crystal  symmetry  system  theory  result
Mg2ZnTe3  Cc  (010) surface, 20.1 Å film  MVS  VBM depth below vacuum 6.3 eV
trigonal Ru7Rh5 intermetallic  P3m1  -  LAK  density of electronic states g(E) within roughly 0.4 eV on either side of the Fermi level 1.009 states/eV per atom
cubic VRuIrGa intermetallic  F-43m  -  DFT (PBEsol)  net spin moment 0.2 μ_B/atom
monoclinic barium strontium aluminum arsenide (Ba2SrAl2As4)  C2/m  -  r²SCAN+D3(BJ)  directional harmonic mean hole mass ⟨1/mh*⟩⁻¹ 0.594 m_0
hexagonal MoP  -  F_P center, doped with 25% fluorine  r2SCAN meta-GGA  density of electronic states g(E) within roughly 0.4 eV on either side of the Fermi level 0.486 states/eV per atom
orthorhombic tin selenide (Sn2Se3)  Pnma  (0 0 1) surface plane, t_film = 14.3 Å  HSE06 hybrid DFT  conduction band minimum below the vacuum level 4.5 eV
ScTiPd2  P4/mmm  neutral Sc vacancy, 32-atom cell  vdW-DF3-opt2  density of electronic states g(E) within roughly 0.4 eV on either side of the Fermi level 1.081 states/eV per atom
trigonal strontium copper selenide (SrCu2Se2)  P-3m1  (11-20) surface plane, t_film = 6.2 Å  HSE06 hybrid DFT  VBM depth below vacuum 4.3 eV